When orthorhombic ScTe2 (Cmcm, orthorhombic) is calculated with r2SCAN+rVV10, the mean atoms-in-molecules (AIM) basin volume for Sc is 11.9 Å³ and the mean atoms-in-molecules (AIM) basin volume for Te is 38.6 Å³.
When orthorhombic Ba2GeSi (Amm2, orthorhombic) is calculated with r2SCAN, the mean atoms-in-molecules (AIM) basin volume for Ba is 31.1 Å³, the mean atoms-in-molecules (AIM) basin volume for Ge is 33.9 Å³ and the mean atoms-in-molecules (AIM) basin volume for Si is 33.3 Å³.
When monoclinic TlCu3Se2 (C2/m, monoclinic) is calculated with r2SCAN, the mean atoms-in-molecules (AIM) basin volume for Tl is 30.1 Å³, the mean atoms-in-molecules (AIM) basin volume for Cu is 12.7 Å³ and the mean atoms-in-molecules (AIM) basin volume for Se is 25.0 Å³.
When La4PtIn (F-43m) is calculated with r2SCAN, the mean atoms-in-molecules (AIM) basin volume for La is 29.5 Å³, the mean atoms-in-molecules (AIM) basin volume for Pt is 33.7 Å³ and the mean atoms-in-molecules (AIM) basin volume for In is 35.5 Å³.
When monoclinic zirconium disulfide (ZrS2) (C2/m, monoclinic) is calculated with r2SCAN, the mean atoms-in-molecules (AIM) basin volume for Zr is 12.5 Å³ and the mean atoms-in-molecules (AIM) basin volume for S is 28.6 Å³.
When trigonal TlYSnBr6 (P-31c, trigonal) is calculated with r2SCAN+rVV10, the mean atoms-in-molecules (AIM) basin volume for Tl is 33.2 Å³, the mean atoms-in-molecules (AIM) basin volume for Y is 14.8 Å³, the mean atoms-in-molecules (AIM) basin volume for Sn is 23.4 Å³ and the mean atoms-in-molecules (AIM) basin volume for Br is 41.4 Å³.
We ran r2SCAN+rVV10 on Sr2ScAg3Sb4 (P-4m2) and found that its mean atoms-in-molecules (AIM) basin volume for Sr is 21.4 Å³, its mean atoms-in-molecules (AIM) basin volume for Sc is 14.2 Å³, its mean atoms-in-molecules (AIM) basin volume for Ag is 23.8 Å³ and its mean atoms-in-molecules (AIM) basin volume for Sb is 34.5 Å³.
When tetragonal Zr8NiCu3 (P4/mmm, tetragonal) is calculated with r2SCAN, the mean atoms-in-molecules (AIM) basin volume for Zr is 18.3 Å³, the mean atoms-in-molecules (AIM) basin volume for Ni is 19.3 Å³ and the mean atoms-in-molecules (AIM) basin volume for Cu is 19.7 Å³.
We ran r2SCAN+rVV10 on CuIn2Se2S2 (C2) and found that its mean atoms-in-molecules (AIM) basin volume for Cu is 14.0 Å³, its mean atoms-in-molecules (AIM) basin volume for In is 19.6 Å³, its mean atoms-in-molecules (AIM) basin volume for Se is 30.5 Å³ and its mean atoms-in-molecules (AIM) basin volume for S is 27.9 Å³.
We ran r2SCAN on hexagonal La2NiP2 (P63/mmc, hexagonal) and found that its mean atoms-in-molecules (AIM) basin volume for La is 21.5 Å³, its mean atoms-in-molecules (AIM) basin volume for Ni is 15.5 Å³ and its mean atoms-in-molecules (AIM) basin volume for P is 26.9 Å³.
We ran r2SCAN on YScRu2 (Fm-3m) and found that its mean atoms-in-molecules (AIM) basin volume for Y is 13.7 Å³, its mean atoms-in-molecules (AIM) basin volume for Sc is 10.5 Å³ and its mean atoms-in-molecules (AIM) basin volume for Ru is 23.6 Å³.
When monoclinic Rb3SbCl6 (P21/c, monoclinic) is calculated with r2SCAN+rVV10, the mean atoms-in-molecules (AIM) basin volume for Rb is 28.6 Å³, the mean atoms-in-molecules (AIM) basin volume for Sb is 18.4 Å³ and the mean atoms-in-molecules (AIM) basin volume for Cl is 36.7 Å³.
When triclinic Nd2Cu(SO4)2(TeO3)2 (P-1, triclinic) is calculated with r2SCAN+U, the mean atoms-in-molecules (AIM) basin volume for Nd is 16.3 Å³, the mean atoms-in-molecules (AIM) basin volume for Cu is 9.0 Å³, the mean atoms-in-molecules (AIM) basin volume for Te is 18.5 Å³, the mean atoms-in-molecules (AIM) basin volume for S is 3.6 Å³ and the mean atoms-in-molecules (AIM) basin volume for O is 15.1 Å³.
We ran r2SCAN+U on KMn(HCO2)3 (C2/c) and found that its mean atoms-in-molecules (AIM) basin volume for K is 19.9 Å³, its mean atoms-in-molecules (AIM) basin volume for Mn is 10.2 Å³, its mean atoms-in-molecules (AIM) basin volume for H is 6.8 Å³, its mean atoms-in-molecules (AIM) basin volume for C is 6.2 Å³ and its mean atoms-in-molecules (AIM) basin volume for O is 16.9 Å³.
When rhombohedral CaCr3(BO3)4 (R32, rhombohedral) is calculated with r2SCAN+U, the mean atoms-in-molecules (AIM) basin volume for Ca is 11.7 Å³, the mean atoms-in-molecules (AIM) basin volume for Cr is 7.4 Å³, the mean atoms-in-molecules (AIM) basin volume for B is 1.5 Å³ and the mean atoms-in-molecules (AIM) basin volume for O is 12.7 Å³.
We ran r2SCAN+U on orthorhombic Mn2SiO5 (Pnnm, orthorhombic) and found that its mean atoms-in-molecules (AIM) basin volume for Mn is 8.6 Å³, its mean atoms-in-molecules (AIM) basin volume for Si is 2.8 Å³ and its mean atoms-in-molecules (AIM) basin volume for O is 14.6 Å³.
When monoclinic SrGe2VO7 (C2, monoclinic) is calculated with r2SCAN+U, the mean atoms-in-molecules (AIM) basin volume for Sr is 15.9 Å³, the mean atoms-in-molecules (AIM) basin volume for Ge is 7.8 Å³, the mean atoms-in-molecules (AIM) basin volume for V is 7.2 Å³ and the mean atoms-in-molecules (AIM) basin volume for O is 14.2 Å³.
We ran r2SCAN+rVV10 on Ba3GeSe4 (Pmn21) and found that its mean atoms-in-molecules (AIM) basin volume for Ba is 28.4 Å³, its mean atoms-in-molecules (AIM) basin volume for Ge is 25.9 Å³ and its mean atoms-in-molecules (AIM) basin volume for Se is 40.6 Å³.
We ran r2SCAN on FeGaAl (I4mm) and found that its mean atoms-in-molecules (AIM) basin volume for Fe is 16.3 Å³, its mean atoms-in-molecules (AIM) basin volume for Ga is 15.4 Å³ and its mean atoms-in-molecules (AIM) basin volume for Al is 7.1 Å³.
When hexagonal CaPd3Cu2 (P6/mmm, hexagonal) is calculated with r2SCAN, the mean atoms-in-molecules (AIM) basin volume for Ca is 13.9 Å³, the mean atoms-in-molecules (AIM) basin volume for Pd is 19.8 Å³ and the mean atoms-in-molecules (AIM) basin volume for Cu is 13.8 Å³.
When trigonal GaGeSb (P-3m1, trigonal) is calculated with r2SCAN+rVV10, the mean atoms-in-molecules (AIM) basin volume for Ga is 20.9 Å³, the mean atoms-in-molecules (AIM) basin volume for Ge is 24.9 Å³ and the mean atoms-in-molecules (AIM) basin volume for Sb is 34.2 Å³.
We ran r2SCAN on tetragonal Y5Ru2Ga (I4/mcm, tetragonal) and found that its mean atoms-in-molecules (AIM) basin volume for Y is 18.7 Å³, its mean atoms-in-molecules (AIM) basin volume for Ru is 31.4 Å³ and its mean atoms-in-molecules (AIM) basin volume for Ga is 38.7 Å³.
We ran r2SCAN on tetragonal TiNbMo (I4mm, tetragonal) and found that its mean atoms-in-molecules (AIM) basin volume for Ti is 11.6 Å³, its mean atoms-in-molecules (AIM) basin volume for Nb is 18.1 Å³ and its mean atoms-in-molecules (AIM) basin volume for Mo is 20.4 Å³.
We ran r2SCAN+U on orthorhombic iron(II) niobate (FeNb2O6) (Pbcn, orthorhombic) and found that its mean atoms-in-molecules (AIM) basin volume for Fe is 9.3 Å³, its mean atoms-in-molecules (AIM) basin volume for Nb is 9.3 Å³ and its mean atoms-in-molecules (AIM) basin volume for O is 12.7 Å³.
We ran r2SCAN on tetragonal ErFe2B2 (I4/mmm, tetragonal) and found that its mean atoms-in-molecules (AIM) basin volume for Er is 13.0 Å³, its mean atoms-in-molecules (AIM) basin volume for Fe is 11.0 Å³ and its mean atoms-in-molecules (AIM) basin volume for B is 10.9 Å³.
When orthorhombic Ca6Pd5Zn (Immm, orthorhombic) is calculated with r2SCAN, the mean atoms-in-molecules (AIM) basin volume for Ca is 13.8 Å³, the mean atoms-in-molecules (AIM) basin volume for Pd is 30.8 Å³ and the mean atoms-in-molecules (AIM) basin volume for Zn is 27.0 Å³.
We ran r2SCAN+rVV10 on cubic Yb4Bi3 (I-43d, cubic) and found that its mean atoms-in-molecules (AIM) basin volume for Yb is 18.9 Å³ and its mean atoms-in-molecules (AIM) basin volume for Bi is 44.7 Å³.
We ran r2SCAN on cubic ScCuZnIn (F-43m, cubic) and found that its mean atoms-in-molecules (AIM) basin volume for Sc is 11.5 Å³, its mean atoms-in-molecules (AIM) basin volume for Cu is 17.6 Å³, its mean atoms-in-molecules (AIM) basin volume for Zn is 17.6 Å³ and its mean atoms-in-molecules (AIM) basin volume for In is 20.8 Å³.
When monoclinic Ba3Au2Sn4 (C2/m, monoclinic) is calculated with r2SCAN, the mean atoms-in-molecules (AIM) basin volume for Ba is 29.8 Å³, the mean atoms-in-molecules (AIM) basin volume for Au is 34.1 Å³ and the mean atoms-in-molecules (AIM) basin volume for Sn is 35.7 Å³.
We ran r2SCAN+rVV10 on defect chalcopyrite HgAl2Te4 and found that its mean atoms-in-molecules (AIM) basin volume for Hg is 28.7 Å³, its mean atoms-in-molecules (AIM) basin volume for Al is 8.6 Å³ and its mean atoms-in-molecules (AIM) basin volume for Te is 44.7 Å³.
We ran r2SCAN on cubic ZrPdCu4 (F-43m, cubic) and found that its mean atoms-in-molecules (AIM) basin volume for Zr is 13.3 Å³, its mean atoms-in-molecules (AIM) basin volume for Pd is 18.2 Å³ and its mean atoms-in-molecules (AIM) basin volume for Cu is 12.3 Å³.
When orthorhombic LaMg4Ru (Pmma, orthorhombic) is calculated with r2SCAN, the mean atoms-in-molecules (AIM) basin volume for La is 28.6 Å³, the mean atoms-in-molecules (AIM) basin volume for Mg is 14.1 Å³ and the mean atoms-in-molecules (AIM) basin volume for Ru is 53.7 Å³.